We ran rev-vdW-DF2 on the reaction Ni(tmeda)(CH3)Cl* → Ni(tmeda)Cl* + CH3* on Al-terminated Ni2Al3(10-11) (tmeda: tetramethylethylenediamine) (remark: this method missed its lab check; a bond is so stretched that an adsorbate may be little more than its pieces) and found that its activation barrier relative to the adsorbed reactant is 0.32 eV. We ran r²SCAN-D4//ωB97X-D3(BJ) on the reactant complex of the gas-phase ligand exchange RuHCl(CO)3 + AlH3 → RuH2(CO)3 + AlH2Cl (singlet) (remark: not checked against measurements) and found that its ΔH(298 K) relative to separated reactants is -139.1 kJ mol⁻¹. When hydrolytic cleavage of the silicon–oxygen bond of the SiO2 model compound Si(OH)F2-OSiH3 by H3O⁺ in aqueous acid (6 added explicit waters, c(etchant) = 1 mol/L, along the associative path) is calculated with r²SCAN-D4/SMD//B3LYP-D4 (remark: this method missed its lab check; probably too high, as the hydronium must stay beside the bond), the Gibbs energy ΔG at 25 °C of the third intermediate (an adduct) referenced to infinitely separated reactants is 49.0 kJ mol⁻¹ and the Gibbs energy ΔG of the post-reactive complex relative to the reactants at infinite separation (25 °C) is 26.3 kJ mol⁻¹. We ran r²SCAN+rVV10 on the band of the bend of OH bonded to two Al and Ti (mixed with the bend of OH bonded to two Al; the 3rd highest in wavenumber of 4 such; one mode per cell) at the reacting site after the step O-SiMe3* + TiCl4 → O-TiCl3* + SiMe3Cl (earlier: SiMe3(NMe2) binds at O-H and loses NMe2 as HNMe2) on hydroxylated α-Al2O3(0001), with 15.3 bridging OH per nm² (1.4 nm² cell) (remark: such values missed their lab check in r2SCAN+rVV10; the product may have lower forms) and found that its ν̃_harm is 928 cm^-1. We ran harmonic transition-state theory on rev-vdW-DF2 on the elementary step CH2CH2I* + * → C2H4* + I* on Co(0001) (remark: this method missed its lab check on barriers; no saddle, as the path falls straight to the products; a reactant or product has no intact minimum) and found that its log10 of the reverse rate coefficient in s⁻¹ per surface site at 300 °C, for unit coverages of the reacting species is -6.5. When the product complex of the gas-phase ligand exchange SiBr4 + Al(C2H5)3 → SiBr3CH2CH3 + Al(C2H5)2Br (singlet) is calculated with r²SCAN-D4//ωB97X-D3(BJ) (remark: not checked against measurements), the ΔH(298 K) relative to separated reactants is -158.3 kJ mol⁻¹. When Te-substituted AlAs (F-43m, 3.12% Te occupancy on the As site, 6.8×10²⁰ cm⁻³) (periodic neutral impurities, r2SCAN lattice of the undoped host, spin-orbit coupling neglected) is calculated with TASK on r²SCAN geometries (remark: the same calculation in HSE06 missed its lab check), the Fermi level relative to the valence band maximum is 2.740 eV, the optical effective mass of electrons m*_opt is 0.379 m₀ and the ωp (unscreened) is 1.58 eV. We ran r²SCAN+rVV10 on the removal of one surface atom as SiF4(g) on 4H-SiC(000-1):H (one H per top C atom) following adsorption of 6.1 HF per square nanometre (surface unit cell of 0.98 nm²) (remark: not checked against measurements; a rebuilt layer, which a real surface needn't reach; an upper bound; on the hexagonally stacked one of this polytype's two terraces) and found that its energy of removal at the most favourable site found, using surface ligands where any are needed is 3.11 eV. We ran r2SCAN meta-GGA on an O atom (bonded to 3 In; 3.81 Å from the defect) at interstitial H (charge +1; as a hydroxyl; nearest metals In at 2.5 Å, In at 2.6 Å, In at 2.7 Å, In at 2.8 Å and In at 2.9 Å) in In2O3 in the amorphous phase (remark: not checked against measurements; a learned potential made the glass; without the cell's charged background, about 0.2 eV higher per unit of positive charge; with the core hole its sign may differ) and found that its ΔEB(O 1s, initial state) with respect to the pristine-film O average is 0.04 eV and its initial-state ΔBE(O 1s) vs. the same atom without the defect is 0.24 eV. We ran RPBE//rev-vdW-DF2 on SiHCl2 on amidinate-precovered (1.3 iPr-amd nm⁻²) Si-terminated CoSi2(111) (1.49 nm² cell, iPr-amd: N,N'-diisopropylacetamidinate) (remark: the same calculation in rev-vdW-DF2 missed its lab check on clean surfaces; the clean surface's cell may differ in width) and found that its weakening of adsorption relative to the clean surface (positive if weaker) is 0.68 eV. When an O vacancy near the amorphous SiO2/β-Ga2O3(-201) interface (1.7 Å into the β-Ga2O3 from interface 1, total charge +2, reaction: H in the O vacancy + H on a nearby anion → the vacancy + H2) is calculated with r²SCAN + harmonic transition-state theory (remark: one path at one site in one model; the reactants have a lower arrangement; only H's modes are counted; no tunnelling; not checked against measurements), the forward H/D kinetic isotope effect at 125 °C is 3.5 and the forward H/D kinetic isotope effect at 400 °C is 2.2. We ran optB88-vdW//rev-vdW-DF2 on the cleavage of SiH2I2* into SiHI2* and H* on the (100) face of Co/Si-terminated CoSi predosed with 3.2 Me-amd per square nanometre (1.56 nm² cell, Me-amd: N,N'-dimethylacetamidinate) (remark: the same calculation in rev-vdW-DF2 missed its lab check on clean surfaces' barriers; the layer has a lower arrangement that the search missed; the barrier may be too low, as DFT didn't follow the whole path; any barrier to entering the layer is left out) and found that its transition-state level on the energy profile, with the gas-phase reactant as zero is 0.02 eV. When AlMe2(OiPr) adsorbed on Si(111), with one CH3 on each top Si atom (coverage 0.87 per nm², intact) is calculated with RPBE-D3//r²SCAN+rVV10 (remark: not checked against measurements; counts from the monomer, though the vapour can be largely dimers), the binding energy to the surface (negative if bound) is -0.46 eV. When the band of the antisymmetric deformation of CH3 bonded to Si (mixed with the antisymmetric deformation of CH3 bonded to N; umbrella of CH3 bonded to N; 7 modes per cell) at the reacting site after the step SiMe3(NMe2) → SiMe3* + NMe2* on Ru(0001)-(2×2)-O (hcp hollow, 1/4 ML) (1.0 nm² supercell) is calculated with DFT (PBEsol) (remark: such values missed their lab check in r2SCAN+rVV10; the product may have lower forms), the intensity-weighted average harmonic wavenumber is 1374 cm^-1. When Ni_ads on free-standing monolayer puckered GeS is calculated with HSE06 hybrid DFT (remark: the same atoms are lower as another defect; such sites, shapes and spins missed their lab check), the separation between the Ni atom and its closest neighbour, S, for q = -2 is 2.15 angstrom and the net atomic charge of Ni from Bader analysis, charge state -2 is -0.26 e. We ran DFT (PBEsol) on the band of the bend of CH bonded to two C and Hf (the 2nd highest in wavenumber of 6 such; 2 modes per cell) at the reacting site after the step O-H* + HfCp2Cl2 → O-Hf(C5H5)2Cl* + HCl on OH-terminated α-cristobalite SiO2(101) with 4.9 single Si-OH groups per nm² (1.6 nm² supercell) (remark: not checked against measurements; the product may have lower forms) and found that its IR intensity per cell with the field normal to the surface is 0.2 km/mol. We ran PBEsol on r²SCAN geometries on iridium diffusion by exchange with a vacancy in Ti2N (P4_2/mnm) (on the Ti sublattice, in a pair with one Ti vacancy) (remark: the same calculation in r2SCAN missed its lab check) and found that its extrinsic diffusion activation energy (fixed vacancy concentration) is 1.83 eV. When gaseous SeCl(OSiMe3) (name: chloro(trimethylsiloxo)selenium) is calculated with binary-encounter-Bethe (BEB) theory on Hartree-Fock orbitals with an ωB97M-V threshold (remark: this method missed its lab check), the maximum total EI cross section is 19.5 Å². We ran r²SCAN+rVV10 on the reaction Ca-O + NH3 → Ca-NH2 + H-O of one molecule with one Ca-O bond in amorphous CaMgSi2O6 (at one 2.41 Å bond picked as typical, with the attacked Ca bonded to 7 O, and the leaving O to 1 Si and 3 Ca at angles of 98°, 101° and 161° to the bond, at the transition state) (remark: a learned potential made the glass; other bonds change too; the attacked bond doesn't fully break) and found that its Bader charge on the attacked Ca atom is 1.58 e, its q_Bader(leaving O) is -1.45 e, its partial charge (Bader) on the molecule's N is -1.54 e and its partial charge (Bader) on the transferred H is 0.62 e. When a shorted capacitor of polar (Pca21) Hf0.5Zr0.5O2 (001) between Ta-ended TaN(111) electrodes (8 cation planes thick, ordered alloy, rock-salt TaN strained to fit the film, abrupt single-domain model, polarization counted from cubic fluorite, with 1/2 H added for each outermost cation at its top interface, polarized away from the top interface) is calculated with PBEsol on r²SCAN+rVV10 geometries (remark: not checked against measurements; an electrode reconstructed in the reference capacitor), the ΔΦBn (top interface, vs. stoichiometric interface) is -0.08 eV. When a C atom (bonded to 3 H and C; C-C 1.53 Å) of intact adsorbed Ru(EtCp)2 on clean β-Si3N4(0001) slab (surface coverage 0.67 nm⁻²) is calculated with r²SCAN ΔSCF on r²SCAN+rVV10 geometries (remark: not checked against measurements; the surface is metastable, as it has a lower form; partly dissociated, with a bond stretched by over 18%), the core-level C 1s binding-energy shift (relative to C bonded to 3 H and C in gaseous Ru(EtCp)2) is 0.20 eV, the initial-state part of the C 1s shift (relative to C bonded to 3 H and C in gaseous Ru(EtCp)2) is 1.25 eV and the final-state (screening) part of the C 1s shift (relative to C bonded to 3 H and C in gaseous Ru(EtCp)2) is -1.05 eV. When the band of the C-H stretch of CH bonded to three C (the higher in wavenumber of 2 such; 3 modes per cell) at the reacting site after the step C-H* + Hf(NMe2)4 → C-Hf(NMe2)3* + HNMe2 on diamond(111) with one C–H bond at each surface C atom (0.9 nm² supercell) is calculated with DFT (PBEsol) (remark: the product may have lower forms), the d_avg of the bonds involved in the stretching mode is 1.113 angstrom. When ClF3 adsorbed on amorphous HfO2 with 6.7 F per nm² (coverage 0.84 per nm², intact) is calculated with HSE06-D3//r²SCAN+rVV10 (remark: not checked against measurements; partly dissociated, with a bond stretched by over 18%; one small patch, and a learned potential made the glass; the surface is metastable, as it has a lower form; at best metastable, as a reacted form is lower in r2SCAN+rVV10), the binding energy to the surface (negative if bound) is -0.91 eV. We ran r²SCAN on r²SCAN+rVV10 geometries on a Mo atom (bonded to 2 O and 2 Cl, and to 2 O of the surface) of intact adsorbed MoO2Cl2 on amorphous Ta2O5 with 4.7 OH groups/nm² (surface coverage 0.79 nm⁻²) (remark: one small patch, and a learned potential made the glass; the surface is metastable, as it has a lower form; less sure, as electrons probably drifted into a level that the hole pulls down) and found that its Q_Bader of Mo (final state, incl. core-hole charge) is 2.29 e and its number of electrons gained by the adsorbate on core-hole formation from Bader analysis, which overestimates the charge transfer is 0.45.